| Crystal | Symmetry | Method | Calculated lowest direct bandgap [eV] |
|---|---|---|---|
| Nb2CoIrSi2 | P-4m2 | r²SCAN | 0.872 |